* Y4Co2Pd (C2/m): r²SCAN lattice parameter a 8.231 Å, lattice parameter b 4.753 Å, c lattice constant 8.218 Å, mass per unit volume 6.356 g/cm^3, avg. NN distance r_NN 2.879 Å, average distance between Co and its 8 nearest neighbours 2.910 Å
* LiCaGaN2 (P21/c), (010) surface, 10.3 Å film: GGA-PBEsol γ_surf 1.40 J/m2
* La2PtAl6Si4 (R-3m): GGA-PBEsol bulk modulus K 89 GPa
* ScZr2Zn6, (10-10) film, about 13 Å thick ({11-20} on the underlying hexagonal axes), with Mg for the outermost Zn: LDA density of states within about 0.2 eV of the Fermi energy 0.871 states/eV per atom
* LiAg2SbSe4 (I-4), Zn_Ag defect (site 2 of 2), 1 in 8: GGA-PBEsol theoretical width of the largest electronic gap close to E_F 0.470 eV, theoretical gap between the highest occupied and lowest unoccupied levels 0.000 eV
* A15 Nb3Au, Sc_Nb defect, 1 in 24: HSE06 energy of substitution -0.64 eV
* Pb2HgS3 (C2/m), (100) surface, 12.0 Å film: r²SCAN γ_surf 0.29 J/m2
* Pb8S5Se3 (P1), Sb_Pb defect (site 3 of 8), 1 in 16: HSE06 theoretical gap between the highest occupied and lowest unoccupied levels 0.000 eV